DFT results

r2SCAN+rVV10 shifted to the HSE06 gap run on rhombohedral Al2Te3 (space group R3, #146) finished: calculated onset above band gap = 0.66 eV, onset of direct absorption at 10 per μm = 3.06 eV, direct absorption at 589 nm = 1.1 per μm, efficiency of an ideal solar cell 0.5 μm thick by direct absorption = 17.5 %
r2SCAN+rVV10 shifted to the HSE06 gap run on triclinic C11H17N3O4S (space group P-1, #2) finished: calculated onset above band gap = 0.03 eV, onset of direct absorption at 10 per μm = 3.47 eV, direct absorption at 589 nm = 0.00 per μm, efficiency of an ideal solar cell 0.5 μm thick by direct absorption = 1.5 %
r2SCAN+rVV10 shifted to the HSE06 gap run on HgGa2Se2S2 (space group C2) finished: calculated onset above band gap = 0.11 eV, onset of direct absorption at 10 per μm = 3.24 eV, direct absorption at 589 nm = 0.00 per μm, efficiency of an ideal solar cell 0.5 μm thick by direct absorption = 16.2 %
r2SCAN+U shifted to the HSE06 gap run on rhombohedral Ni3PdO6 (space group R3, #146) finished: calculated onset above band gap = 0.04 eV, onset of direct absorption at 10 per μm = 1.76 eV, direct absorption at 589 nm = 39 per μm, efficiency of an ideal solar cell 0.5 μm thick by direct absorption = 28.3 %
r2SCAN shifted to the HSE06 gap run on ZnTeO4 (space group Pnc2) finished: calculated onset above band gap = 0.73 eV, onset of direct absorption at 10 per μm = 3.95 eV, direct absorption at 589 nm = 0.00 per μm, efficiency of an ideal solar cell 0.5 μm thick by direct absorption = 5.9 %
r2SCAN+rVV10 shifted to the HSE06 gap run on orthorhombic Ba2MgSnSe5 (space group Cmc21, #36) finished: calculated onset above band gap = 0.09 eV, onset of direct absorption at 10 per μm = 2.48 eV, direct absorption at 589 nm = 5.2 per μm, efficiency of an ideal solar cell 0.5 μm thick by direct absorption = 21.6 %
r2SCAN shifted to the HSE06 gap run on B2AsP (space group P-4m2) finished: calculated onset above band gap = 1.68 eV, onset of direct absorption at 10 per μm = 4.15 eV, direct absorption at 589 nm = 0.12 per μm, efficiency of an ideal solar cell 0.5 μm thick by direct absorption = 6.4 %
r2SCAN shifted to the HSE06 gap run on ilmenite NaBiO3 (space group R-3, #148) finished: calculated onset above band gap = 0.22 eV, onset of direct absorption at 10 per μm = 3.32 eV, direct absorption at 589 nm = 0.00 per μm, efficiency of an ideal solar cell 0.5 μm thick by direct absorption = 5.9 %
r2SCAN+rVV10 shifted to the HSE06 gap run on orthorhombic NaInSeS (space group I212121, #24) finished: calculated onset above band gap = 0.09 eV, onset of direct absorption at 10 per μm = 3.69 eV, direct absorption at 589 nm = 0.00 per μm, efficiency of an ideal solar cell 0.5 μm thick by direct absorption = 7.4 %
r2SCAN shifted to the HSE06 gap run on β-RuP4 finished: calculated onset above band gap = 0.35 eV, onset of direct absorption at 10 per μm = 2.53 eV, direct absorption at 589 nm = 0.00 per μm, efficiency of an ideal solar cell 0.5 μm thick by direct absorption = 15.0 %
r2SCAN+U shifted to the HSE06 gap run on orthorhombic Pb2Mn2O5 (space group Pnma, #62) finished: calculated onset above band gap = 0.20 eV, onset of direct absorption at 10 per μm = 2.52 eV, direct absorption at 589 nm = 3.9 per μm, efficiency of an ideal solar cell 0.5 μm thick by direct absorption = 23.7 %
r2SCAN shifted to the HSE06 gap + spin-orbit coupling run on tetragonal K5NpO4(O2)2 (space group I-4, #82) finished: calculated onset above band gap = 0.01 eV, onset of direct absorption at 10 per μm = 2.66 eV, direct absorption at 589 nm = 0.00 per μm, efficiency of an ideal solar cell 0.5 μm thick by direct absorption = 11.5 %
r2SCAN shifted to the HSE06 gap run on SrCaSi (space group P4/nmm) finished: calculated onset above band gap = 0.12 eV, onset of direct absorption at 10 per μm = 1.30 eV, direct absorption at 589 nm = 12 per μm, efficiency of an ideal solar cell 0.5 μm thick by direct absorption = 25.9 %
r2SCAN+U shifted to the HSE06 gap run on V2O3 (space group P-1) finished: calculated onset above band gap = 0.10 eV, onset of direct absorption at 10 per μm = 3.11 eV, direct absorption at 589 nm = 0.00 per μm, efficiency of an ideal solar cell 0.5 μm thick by direct absorption = 9.9 %
r2SCAN+rVV10 shifted to the HSE06 gap run on trigonal Sn2Sb2Te4S (space group P-3m1, #164) finished: calculated onset above band gap = 0.30 eV, onset of direct absorption at 10 per μm = 0.96 eV, direct absorption at 589 nm = 100 per μm, efficiency of an ideal solar cell 0.5 μm thick by direct absorption = 6.3 %
r2SCAN+rVV10 shifted to the HSE06 gap run on monoclinic Rb2Sm2PaTe6 (space group C2/m, #12) (remark: 4f levels left out) finished: calculated onset above band gap = 0.24 eV, onset of direct absorption at 10 per μm = 3.67 eV, direct absorption at 589 nm = 0.00 per μm, efficiency of an ideal solar cell 0.5 μm thick by direct absorption = 10.7 %
r2SCAN+rVV10 shifted to the HSE06 gap run on triclinic KSnSe3 (space group P-1, #2) finished: calculated onset above band gap = 0.42 eV, onset of direct absorption at 10 per μm = 2.57 eV, direct absorption at 589 nm = 2.0 per μm, efficiency of an ideal solar cell 0.5 μm thick by direct absorption = 16.5 %
r2SCAN shifted to the HSE06 gap run on triclinic KFeRhSe3 (space group P-1, #2) finished: calculated onset above band gap = 0.31 eV, onset of direct absorption at 10 per μm = 1.78 eV, direct absorption at 589 nm = 24 per μm, efficiency of an ideal solar cell 0.5 μm thick by direct absorption = 22.8 %
r2SCAN+rVV10 shifted to the HSE06 gap run on RbScPuBr6 (space group P-31c) finished: calculated onset above band gap = 0.05 eV, onset of direct absorption at 10 per μm = 0.86 eV, direct absorption at 589 nm = 1.2 per μm, efficiency of an ideal solar cell 0.5 μm thick by direct absorption = 19.9 %
r2SCAN+rVV10 shifted to the HSE06 gap run on orthorhombic Ba2CeS4 (space group Pbam, #55) finished: calculated onset above band gap = 0.18 eV, onset of direct absorption at 10 per μm = 2.81 eV, direct absorption at 589 nm = 0.00 per μm, efficiency of an ideal solar cell 0.5 μm thick by direct absorption = 11.8 %
r2SCAN shifted to the HSE06 gap + spin-orbit coupling run on 6R-PbI2 finished: calculated onset above band gap = 0.05 eV, onset of direct absorption at 10 per μm = 2.69 eV, direct absorption at 589 nm = 0.79 per μm, efficiency of an ideal solar cell 0.5 μm thick by direct absorption = 19.4 %
r2SCAN+rVV10 shifted to the HSE06 gap run on C20H16Cu2N4O21V8 (space group P-1) finished: calculated onset above band gap = 0.11 eV, onset of direct absorption at 10 per μm = 2.14 eV, direct absorption at 589 nm = 7.8 per μm, efficiency of an ideal solar cell 0.5 μm thick by direct absorption = 19.1 %
r2SCAN+rVV10 shifted to the HSE06 gap run on orthorhombic Zr2SeS3 (space group Pmn21, #31) finished: calculated onset above band gap = 0.56 eV, onset of direct absorption at 10 per μm = 2.28 eV, direct absorption at 589 nm = 1.3 per μm, efficiency of an ideal solar cell 0.5 μm thick by direct absorption = 20.9 %
r2SCAN shifted to the HSE06 gap run on trigonal RbRuAsO6 (space group P312, #149) finished: calculated onset above band gap = 0.01 eV, onset of direct absorption at 10 per μm = 1.86 eV, direct absorption at 589 nm = 17 per μm, efficiency of an ideal solar cell 0.5 μm thick by direct absorption = 24.4 %